{"formula": "the reaction SiF4* → SiF3* + F* on Mo(110) precovered with 14.3 Si per nm²", "case": "1.12 nm² cell", "xc": "r2SCAN+rVV10//rev-vdW-DF2", "remark": "the same calculation in rev-vdW-DF2 missed its lab check on clean surfaces' barriers", "forward activation barrier from the adsorbed reactant [eV]": 0.99, "reverse reaction barrier with respect to separately adsorbed products [eV]": 1.35, "apparent activation energy relative to the gas-phase reactant [eV]": 0.73}
{"formula": "HCOOH* → CHOH* + O* on Rh(111) precovered with 9.9 CO/nm²", "case": "lateral cell area: 1.01 nm²", "xc": "r2SCAN+rVV10//rev-vdW-DF2", "remark": "the same calculation in rev-vdW-DF2 missed its lab check on clean surfaces' barriers; the barrier may be too high, as the path starts above the reactants' lowest state; the slab's lower magnetic state isn't used", "forward activation barrier from the adsorbed reactant [eV]": 2.02, "reverse reaction barrier with respect to separately adsorbed products [eV]": 1.10, "apparent activation energy relative to the gas-phase reactant [eV]": 0.84}
{"formula": "CH₃CNHCH(ads) → CH₃CNHC(ads) + H(ads) on the Ru(0001) surface", "xc": "optB88-vdW//rev-vdW-DF2", "remark": "the same calculation in rev-vdW-DF2 missed its lab check", "forward activation barrier from the adsorbed reactant [eV]": 0.59}
{"formula": "reaction Ti(N(CH3)2)(Cp)* → Ti(Cp)* + N(CH3)2* on Si-terminated C54-TiSi2(111)", "xc": "rev-vdW-DF2", "remark": "this method missed its lab check", "forward activation barrier from the adsorbed reactant [eV]": 0.46}